Within ωB97M-V/SMD//B3LYP-D4, the aqueous cleavage of the Si-H bond of Si(SiH3)3-H (a cluster model of silicon) by HF (no further explicit waters, etchant at 1 mol/L, direct path with no adduct) (remark: this method missed its lab check; the change with temperature is unreliable) is found to have an activation free energy at 80 °C (largest rise from the reactants or any earlier minimum) of 181.6 kJ mol⁻¹ and a base-10 logarithm of the per-bond Eyring rate in s⁻¹ at 80 °C and an etchant concentration of 1 mol L⁻¹ of -14.0.
A Ga atom (neighbours O at 1.84, 1.86, 1.94, 2.11 and 2.17 Å; nearest metal Ga at 2.87 Å; 3.05 Å from the defect) at an O vacancy (charge +2; the missing O was bonded to 1 In and 2 Ga; nearest metals In at 2.4 Å, Ga at 2.4 Å, Zn at 2.7 Å, Zn at 2.8 Å and Zn at 3.0 Å) in amorphous In-Ga-Zn oxide (In:Ga:Zn = 1:2:1) was studied in LAK on r²SCAN geometries (remark: such values missed their lab check; a learned potential made the glass), where its C_Q (e²qQ/h) of ⁷¹Ga equals 17.7 MHz and its quadrupolar asymmetry equals 0.29.
A recoiling Ga atom in InGaAs2 (CuAu-ordered zinc blende structure, bonded to 4 As, 144-atom cell at 0 K, kicked along [0.33 -1 -0.5], 25° from pointing at a bonded neighbour, on a line that passes 1.0 Å from the As atom 2.3 Å ahead, one trajectory after a recoil of 11.9 eV) was studied in PBEsol on r²SCAN geometries (remark: not checked against measurements), where its E_stored (relaxed defect configuration) equals 3.07 eV.
an additional tungsten atom in the amorphous GeSe matrix (q = +2, midgap Fermi level, mean over the most stable site in each supercell) was studied in r²SCAN+rVV10 on r²SCAN geometries (remark: not checked against measurements; a learned potential made the glass; charge or spin leaves the guest in some cells; an electronic state is unsure), where its E_sol (ref. bulk W) equals 1.57 eV and its E_sol vs. isolated W atom equals -6.79 eV.
A Ni atom (bonded to 4 C, and to 3 Ru of the surface) of intact adsorbed NiCp2 on Ru(0001)-p(2×2)-O (θ = 1/4, hcp sites) (surface concentration Γ = 0.99 nm⁻²) was studied in RPBE ΔSCF on r²SCAN+rVV10 geometries (remark: its lab check passed, but had no case like this; partly dissociated, with a bond stretched by over 18%; its calibration, in a metal, may not carry over; less sure for a transition metal in a compound), where its Ni 2p3/2 core-level binding energy relative to EF (calibrated against one experimental peak) equals 851.79 eV.
Within HSE06//r²SCAN+rVV10, the reaction 1/2 H2(g) → H(surface) on Si(111) with a full top-site H termination (one H per top Si atom) after adsorbing 5.2 H per nm² (cell area 1.15 nm²) (remark: r2SCAN+rVV10 missed its lab check on metals; a rebuilt layer, which a real surface needn't reach) is found to have a ΔEr averaged over the coverage interval starting at 3.5 nm⁻² and ending at this coverage of -0.04 eV.
Within RPBE, N at a vacancy of Cu near Cu on Al's site in AlCu (C2/m) (replacing one 4i Al atom whose nearest neighbor is Cu at 2.50 Å, cell with β = 125°) (remark: not checked against measurements) is found to have a formation energy relative to that of interstitial N next to a vacancy of Al, vacancy on the 4i Al site whose nearest neighbor is Cu at 2.50 Å of -0.93 eV.
Within HSE06//r²SCAN+rVV10, Br-substituted hydroxylated MgO(111) (13.1 bridging OH/nm² before substitution, 3.3 OH/nm² replaced) (cell area 0.92 nm²) is found to have a highest occupied state of the slab's upper half relative to the vacuum level of -6.96 eV.
antipolar orthorhombic (Pbca) ZrO₂ doped with 6.25 cat.% Ca, charge-compensated by oxygen vacancies on 3.12% of the O sites (lattice-matched to the polar phase's (001) plane under 0% biaxial strain, own minimum-energy orientation, cation disorder from a single Zr₃₀Ca₂O₆₂ SQS) was studied in r²SCAN+rVV10 (remark: not checked against measurements), where its shortest pseudocubic lattice parameter equals 5.091 Å, its length of the middle pseudocubic axis equals 5.122 Å and its largest pseudocubic lattice parameter equals 5.221 Å.
perovskite (BaZrO₃)_8 containing 1 substitutional Cd at Ba positions (stress-free cell, Pm, pseudocubic setting with a ≤ b ≤ c) was studied in r²SCAN+rVV10 (remark: not checked against measurements; includes local shifts around the defects), where its mean Zr polar displacement along the a axis equals 0.000 Å, its b component of the average Zr polar displacement equals 0.021 Å and its polar displacement parallel to c averaged over zirconium sites equals 0.042 Å.
An In atom (bonded to 6 O; to 5 O without the defect; 3.74 Å from the defect) at an O vacancy holding one H (charge -1; as H on metal; the missing O was bonded to 2 In and 2 Ga; nearest metals In at 1.6 Å, In at 2.0 Å, Ga at 2.2 Å, Ga at 3.0 Å and Ga at 3.3 Å) in amorphous In-Ga oxide (In:Ga = 2:1) was studied in r2SCAN (remark: such values missed their lab check, which had only other elements; a learned potential made the glass; it may ionize in a larger cell; metals trap two of the electrons, and in HSE06 such forms are almost never as stable as charge +1; includes a lasting rearrangement of the glass), where its ¹¹⁵In quadrupolar coupling constant C_Q equals 155 MHz and its quadrupolar asymmetry equals 0.18.
Within LC-ωPBE-D3(BJ)/SMD//B3LYP-D4, B–O bond cleavage in B(OH)₂-OSi(OH)₃ (a borosilicate glass cluster model) by H₃PO₄ in aqueous solution (microsolvated with 1 extra H2O, 1 mol·L⁻¹ etchant, associative (via adduct)) (remark: this method missed its lab check; the change with temperature is unreliable) is found to have a base-10 logarithm of the per-bond Eyring rate in s⁻¹ at 80 °C and an etchant concentration of 1 mol L⁻¹ of 4.4 and a base-10 logarithm of the per-bond Eyring rate in s⁻¹ at 160 °C and an etchant concentration of 1 mol L⁻¹ of 4.0.